Simulation summary

DFT (PBE) predicts that a neutral Sn vacancy (next to 2 S and 4 Se) in a sheet of TaSn2S3Se3 (27-site supercell) has a z_max − z_min of the atomic positions of 3.438 angstrom, a mean outward NN displacement Δr around the defect of 0.011 angstrom and a maximum host-atom displacement of 0.415 angstrom. DFT (PBE) gives a neutral F vacancy (site 3 of 4) in a sheet of BaPbSn2F8 (24-atom cell) a z_max − z_min of the atomic positions of 6.624 angstrom, a mean outward NN displacement Δr around the defect of -0.024 angstrom and a maximum host-atom displacement of 0.561 angstrom. DFT (PBEsol) predicts that an As-on-Te substitution (site 4 of 4) in a sheet of ordered W0.5Mo0.5Te2 (6.25% As doping) has a z_max − z_min of the atomic positions of 4.223 angstrom, an average of the 3 shortest interatomic distances from the doping site of 2.547 angstrom and a relative variation of the area per atom of 0.513 %. DFT (PBEsol) predicts that Cl substituting for Se (site 3 of 3) in a sheet of Ta2PdSe6 (5.56% Cl) has a z_max − z_min of the atomic positions of 3.930 angstrom, an average of the 3 shortest interatomic distances from the doping site of 2.636 angstrom and a relative variation of the area per atom of -0.345 %.